First-principles data

Calculations on FrNaAg$_2$Po$_2$ (P$\bar{3}$m1) with r²SCAN+rVV10 yield a calculated min. direct gap of 0.18 eV and a calculated SOC-corrected band gap of 0.00 eV.